Computed values

Crystal	System	Functional	Remark	Result
Sr adatom on free-standing 1H-WS₂ monolayer with a W monovacancy	at its adsorption site	r²SCAN+rVV10	-	Bader charge of Sr 1.56 e; Hirshfeld moment of Sr 0.00 μB; net spin moment 0 μB; shortest Sr-S distance 2.71 Å
single gas-phase pair of neutral Cu and Pd atoms	vs. E_cm, classical scattering on the repulsive part of V(r), lowest state found	scalar-relativistic PBE0	not checked against measurements	momentum-transfer cross section (at 100 eV) 4.10 Å²; momentum-transfer cross section (at 300 eV) 2.58 Å²; momentum-transfer cross section (at 1000 eV) 1.42 Å²; momentum-transfer cross section (at 3000 eV) 0.780 Å²